Simulation summary

amorphous Ga67In18Zn9Al6 oxide was studied in r²SCAN+rVV10 (remark: a learned potential made the glass), where its mean Born charge of Al equals 2.84 e, its mean Born charge of Ga equals 2.94 e, its mean Born charge of In equals 3.24 e, its mean Born charge of O equals -2.00 e and its mean Born charge of Zn equals 2.11 e.